We ran r2SCAN on an O atom (bonded to 2 In and 1 Ga; 3.99 Å from the defect) at an O vacancy holding one H (charge -1; as H on metal; the missing O was bonded to 1 In, 1 Ga and 2 Zn; nearest metals Ga at 1.2 Å, Ga at 1.7 Å, Ga at 2.8 Å, Zn at 3.0 Å and In at 3.3 Å) in amorphous InGaZnO4 (cooled at 3 K/ps) (remark: not checked against measurements; a learned potential made the glass; it may ionize in a larger cell; metals trap two of the electrons, and in HSE06 such forms are almost never as stable as charge +1; without the cell's charged background, about 0.2 eV higher per unit of positive charge; with the core hole its sign may differ) and found that its initial-state O 1s binding-energy shift (relative to its element's mean in the defect-free film) is -0.39 eV and its initial-state O 1s binding-energy shift (relative to the same atom without the defect) is 0.10 eV.